crystal  method  remark  reaction free energy with each gas at 1 bar (200 °C) [eV]  reaction free energy with each gas at 1 bar (300 °C) [eV]  reaction free energy with each gas at 1 bar (400 °C) [eV]
net deposition reaction Mo(PF3)6 (g) + 2⁄3 Si3H8 (g) -> MoSi2 (s) + 6 PF3 (g) + 8⁄3 H2 (g)  rev-vdW-DF2  this method missed its lab check, putting depositions too far uphill  -4.24  -5.24  -6.24